Simulation summary

A (010) slab of Ga2Rh2Sr [Fddd] (t_film = 10.5 Å) was studied in r2SCAN, where its surface formation energy equals 1.5 J/m^2.
The (010) surface of Tl2Cu2HfSe4 [C2/m] (5.8 Å film) was studied in PET-OMAD-S (machine-learned potential), where its surface formation energy equals 0.5 J/m^2.
Within mBEEF, a (100) slab of Ge2PtRh [Pmn21] (t_film = 9.1 Å) is found to have a DOS within ~0.2 eV of EF of 0.462 states/eV per atom.
Within r2SCAN, Se substituting for Te in Cu3TeS3F [R3m] (1 in 4) is found to have a unit-cell parameter a of 7.142 Å, a lattice parameter c of 9.937 Å, an average of the 3 shortest interatomic distances from the doping site of 2.266 Å and a change in cell volume per atom of -1.041 %.
The (010) surface of Ca3Al2Si2 [Immm] (8.9 Å film) was studied in r2SCAN (remark: doubtful), where its DOS within ~0.2 eV of EF equals 0.495 states/eV per atom.
Within HSE03, a (11-20) slab of Au3BaSi [R3m] (t_film = 10.1 Å) (remark: doubtful: it includes the strain energy of another functional's geometry) is found to have a surface formation energy of 0.7 J/m^2.
La2RhAl4Ge2 [I4/mmm] was studied in PET-OMAD-S (machine-learned potential), where its atomic volume equals 20 Å^3/atom.
Within r2SCAN, the (110) surface of Y4CoAg [C2/c] (13.5 Å film) is found to have a work function Φ of 3.1 eV.
Within r2SCAN, a (100) slab of BaCaTe4 [P4/nbm] (t_film = 13.8 Å) is found to have an ionization potential (IP) of 4.7 eV.
Within r2SCAN+D3(BJ)-ATM, the (100) surface of CaAg2SnS4 [I-42m] (12.2 Å film) is found to have an E_vac − E_CBM of 4.1 eV.
Within rVV10, the (001) surface of IrCo [I41/amd] (7.4 Å film) (remark: doubtful: it includes the strain energy of another functional's geometry) is found to have a surface formation energy of 3.1 J/m^2.
MoTa4W3 [Pmmm] was studied in r2SCAN, where its DOS within ~0.4 eV of EF equals 0.765 states/eV per atom.